{"formula": "Mn3Co2Ni7", "sg": "Pmmm", "case": "-2.25% uniaxial strain along [100]", "xc": "PET-OMat-S (machine-learned potential)", "energy relative to the unstrained cell [meV/atom]": 1.979, "uniaxial stress, positive in tension [GPa]": -2.435}